DFT results

crystal  case  method  remark  energy of reactive adsorption from the gas phase, negative for exothermic adsorption [eV]
hexafluoroacetylacetone (enol) adsorbed on hydroxylated monoclinic HfO2(-111), with 2.3 terminal OH and 2.3 bridging OH per nm²  coverage 0.76 per nm², reacted: split into C5HO2F6 (on Hf) and H (on O), 1 O-H bond opened  RPBE-D3//r2SCAN+rVV10  not checked against measurements; other products may be lower  -1.66
AlHMe2 adsorbed on bare Si(100), with buckled dimers (p(2×2))  coverage 0.85 per nm², reacted: split into AlCH4 (on Si) and CH3 (on Si), 1 Al-C bond opened  HSE06-D3//r2SCAN+rVV10  the same calculation in r2SCAN+rVV10 missed its lab check; counts from the monomer, though the vapour can be largely dimers; other products may be lower  -3.10
BCl3 adsorbed on bare bixbyite-structured In2O3(111)  coverage 0.56 per nm², reacted: split into BCl2 (on O) and Cl (on In), 1 B-Cl bond opened  RPBE-D3//r2SCAN+rVV10  not checked against measurements; other products may be lower  -2.76
dried amorphous SiO2 with strained, exposed Si sites, 1.4 free OH/nm² and adsorbed XeF2  coverage 0.69 per nm², reacted: split into XeF (on O) and F (on Si), 1 Xe-F bond opened  ωB97M-V//r2SCAN+rVV10  the same calculation in r2SCAN+rVV10 missed its lab check; one small patch, and a learned potential made the glass; the surface is metastable, as it has a lower form; other products may be lower  -3.28
ZnEt2 adsorbed on bare AlN(10-10)  coverage 0.59 per nm², reacted: split into ZnC2H5 (on N) and C2H5 (on Al), 1 Zn-C bond opened  HSE06-D3//r2SCAN+rVV10  not checked against measurements; other products may be lower  -3.04
AlMe3 adsorbed on chlorinated α-Al2O3(0001), with 5.1 terminal Cl and 5.1 bridging OH per nm²  coverage 0.73 per nm², reacted: split into AlC2H6Cl (with Cl from the surface, on Cl) and CH3 (on Al), 1 Al-C bond opened  HSE06-D3//r2SCAN+rVV10  not checked against measurements; counts from the monomer, though the vapour can be largely dimers; other products may be lower  -1.00
SnCl4 adsorbate on the clean (110) surface of molybdenum  coverage 0.89 per nm², reacted: split into Sn (on Mo) and 4 × Cl (on Mo), 4 Sn-Cl bonds opened  r2SCAN+rVV10  this method missed its lab check  -8.79
F2 adsorbed on amorphous Si3N4 (NH2: 4.3 nm⁻², NH: 4.3 nm⁻²)  coverage 0.86 per nm², reacted: split into 2 × F (on Si), 1 F-F bond opened  ωB97M-V//r2SCAN+rVV10  not checked against measurements; one small patch, and a learned potential made the glass; the surface is metastable, as it has a lower form  -5.65
SiH2I2 adsorbed on amorphous InGaZnO4 with 6.9 OH per nm²  coverage 0.86 per nm², reacted: split into SiH2 (on O), I (on Zn) and I (on In), 2 I-Si bonds opened  HSE06-D3//r2SCAN+rVV10  not checked against measurements; one small patch, and a learned potential made the glass; the surface is metastable, as it has a lower form; other products may be lower  -3.92
WF6 on fluorinated wurtzite ZnO(10-10), surface F density 11.9 × 10¹⁴ cm⁻²  coverage 0.75 per nm², reacted: split into WF5 (on O and Zn) and F (on Zn), 1 W-F bond opened  RPBE-D3//r2SCAN+rVV10  not checked against measurements; the surface is metastable, as it has a lower form; other products may be lower  0.07
SiH4 adsorbed on chlorinated rutile TiO2(110), with 2.6 terminal Cl and 2.6 bridging Cl per nm²  coverage 0.87 per nm², reacted: split into SiH2Cl (with Cl from the surface, on O) and H2 (unbound), 2 Si-H bonds opened and 1 H-H bond formed  RPBE-D3//r2SCAN+rVV10  not checked against measurements; depends on the slab's thickness; other products may be lower  -1.47
MoO2Cl2 adsorbed on bare GaN(10-10)  coverage 1.01 per nm², reacted: split into MoO2Cl (on Ga and N) and Cl (on Ga), 1 Mo-Cl bond opened  HSE06-D3//r2SCAN+rVV10  not checked against measurements; other products may be lower  -3.87
WOCl4 adsorbate on the clean (111) surface of iridium  coverage 0.98 per nm², reacted: split into WOCl3 (on Ir) and Cl (on Ir), 1 W-Cl bond opened  r2SCAN+rVV10  this method missed its lab check; other products may be lower  -3.27
NH2 on a Si0.5Ge0.5(100) slab with Si-bound OH and Ge-bound H on each dimer, on alternating sides of the row  coverage 0.82 per nm², reacted: NH3 (with H from the surface, unbound)  HSE06-D3//r2SCAN+rVV10  not checked against measurements; one random arrangement of the alloy; other products may be lower  -2.41
Hf(NMe2)4 adsorbed on Ge(100)-(2×1), with one Cl on each dimer atom  coverage 0.78 per nm², reacted: HfC8H24N4Cl (with Cl from the surface, on Ge)  RPBE-D3//r2SCAN+rVV10  not checked against measurements; other products may be lower  -0.84
O2 adsorbed on bare Co(0001)  coverage 1.19 per nm², reacted: split into 2 × O (on Co), 1 O-O bond opened  vdW-DF2  the same calculation in r2SCAN+rVV10 missed its lab check; other products may be lower  -5.20